Calculated properties

Formula & Symmetry & Case & Method & N↑ − N↓ in the atom's Voronoi cell [electrons] \\
\hline
4H-SiC & P63mc & P on Si's site next to a vacancy of Si, 4H polytype, charge 0, spin 3/2, on the hexagonal site of Si and the quasi-cubic site of Si, about Cs symmetry, nucleus: Si with 4 C at 1.84 to 1.90 Å, 3.71 Å from the atom with the most spin, mean of 2 alike & DD-PBE0 on HSE06 geometries & 0.011 \\
diamond cubic Si & Fd$\bar{3}$m & oxygen interstitial defect paired with sulfur at a substitutional site, charge +1, spin 1/2, about C1 symmetry, nucleus: Si with 4 Si at 2.35 to 2.36 Å, 3.65 Å from the atom with the most spin & DD-PBE0 on HSE06 geometries & 0.027 \\